DFT results

According to MACE-MPA-0 (machine-learned potential), Pt2La3N3P2 (I4/mmm, #139) has a lowest q = 0 optical phonon frequency ν_opt (minus sign if imaginary) of -41.75 cm^-1. According to MACE-MPA-0+D3(BJ) (machine-learned potential), C13H9NSe (P212121) (at 1 GPa) (remark: doubtful: it relaxed to a cell whose proportions differ from the given one's by over 8%) has a lowest q = 0 optical phonon frequency ν_opt (minus sign if imaginary) of 19.20 cm^-1. At the MACE-MPA-0 (machine-learned potential) level, AlCoW2Nb4 (R-3m, #166) shows a lowest q = 0 optical phonon frequency ν_opt (minus sign if imaginary) of 93.62 cm^-1. At the rigid-ion Morse (force field) level, SnCaBaO4 (Cmc21, #36) shows a lowest q = 0 optical phonon frequency ν_opt (minus sign if imaginary) of -134.2 cm^-1. At the EAM (force field) level, Ni5Co5Fe2 (C2/m, #12) shows a lowest q = 0 optical phonon frequency ν_opt (minus sign if imaginary) of 146.6 cm^-1. According to PET-OMat-S (machine-learned potential), Al3Ir3Si (R-3m, #166) has a lowest q = 0 optical phonon frequency ν_opt (minus sign if imaginary) of -67.69 cm^-1. According to DFT-PBEsol, SnBa3O5 (P-43m, #215) has a lowest q = 0 optical phonon frequency ν_opt (minus sign if imaginary) of 59.38 cm^-1. According to SevenNet-l3i5 (machine-learned potential), Pb2HgCa4 (R-3m, #166) has a lowest q = 0 optical phonon frequency ν_opt (minus sign if imaginary) of 34.11 cm^-1.